[DFT-PBEsol] TlBiSTe (R3m): formation energy = -0.3 eV per atom
[vdW-DF-cx] Ti2IrB2 (P4/mbm) (remark: doubtful: it includes the strain energy of another functional's geometry): formation energy = -1.0 eV per atom
[mBEEF] Pb3HgTe4 (P4/mmm): formation energy = -0.3 eV per atom
[DFT-HSE06] YMgRh2Ge2 (P-3m1): formation energy = -0.9 eV per atom
[PET-MAD-S 1.6 (machine-learned potential)] Be3Cd3SeTe5 (P3m1): formation energy = -0.5 eV per atom
[DFT-r2SCAN] Rb5KO2Te (P4/mmm): formation energy = -1.1 eV per atom
[MACE-MPA-0+D3(BJ) (machine-learned potential)] Sr2GaNbO6 (I4/m): formation energy = -2.9 eV per atom
[DFT-HSE06] ordered Ca0.5Sr0.5SbAs (Pm) (remark: doubtful: it includes the strain energy of another functional's geometry): formation energy = -0.8 eV per atom
[MACE-MPA-0 (machine-learned potential)] ordered In0.5Al0.5Au (P4/mmm) (remark: doubtful: it relaxed to a cell whose proportions differ from the given one's by over 8%): formation energy = -0.1 eV per atom
[DFT (LDA)] Rb3ScBr6 (R-3): formation energy = -2.0 eV per atom
[PET-OMat-S (machine-learned potential)] MnFe2ZnN (P4/mmm): formation energy = -0.2 eV per atom
[LDA+SOC] ordered ScTa0.5Nb0.5Ge (P-4m2) (remark: doubtful: it includes the strain energy of another functional's geometry): formation energy = -0.7 eV per atom